Task: estimate the r2SCAN meta-GGA result for the 119Sn Mössbauer spectrum of Rb4Au7Sn2 in R-3m.
Answer: Sn isomer shift relative to CaSnO3 or SnO2 1.80 mm/s, quadrupole splitting (QS) at the Sn site -0.51 mm/s, electric field gradient V_zz at Sn 6.13 ×10²¹ V/m² and quadrupole asymmetry parameter for tin 0.00

Task: estimate the r2SCAN meta-GGA result for YNi3Al2 in No. 191.
Answer: mean Bader charge on yttrium atoms 1.69 e, mean Bader charge on nickel atoms -1.59 e and mean Bader charge on aluminum atoms 1.54 e

Q: What does r2SCAN meta-GGA give for Ca3Ag2 in Immm?
A: The Ag 4d PDOS per atom integrated over occupied states is 9.9 and the mean energy of the filled silver 4d states measured from the Fermi level is -5.05 eV.

Q: What does r2SCAN meta-GGA give for ordered BeGe0.5Si0.5N2 in No. 82?
A: The electric field gradient V_zz at N is 3.35 ×10²¹ V/m², the quadrupole asymmetry parameter for nitrogen is 0.73, the N quadrupolar coupling magnitude is 1.66 MHz and the position of the highest-frequency peak in the nitrogen NQR spectrum is 1.55 MHz.

Q: What does r2SCAN+rVV10 give for CsTiPSe5 in P-1?
A: The energy above the hull (EAH) is 0.0 meV/atom, the atomisation energy per atom is 3.76 eV per atom and the theoretical density is 4.32 g/cm^3.

Q: What does r2SCAN meta-GGA give for PaMn2Si2C in No. 123?
A: The mean energy of the filled silicon 3p states measured from the Fermi level is -3.87 eV, the C 2p PDOS per atom integrated over occupied states is 3.3 and the mean energy of the filled carbon 2p states measured from the Fermi level is -4.22 eV.

Q: What does r2SCAN shifted to the HSE06 gap + SOC give for Mg(SH)I in No. 186?
A: The threshold energy for direct absorption of 1 per micrometer is 4.42 eV, the calculated offset of the absorption onset above the band gap is 0.46 eV, the threshold energy for direct absorption of 10 per micrometer is 4.97 eV, the direct absorption coefficient at 589 nm is 0.00 per μm and the ideal PCE at 0.5 μm absorber thickness (direct transitions only) is 0.0 %.

Task: estimate the r2SCAN meta-GGA result for Sr4PdAg in C2/c.
Answer: mean Bader charge on strontium atoms 1.06 e, mean Bader charge on palladium atoms -2.05 e and mean Bader charge on silver atoms -2.20 e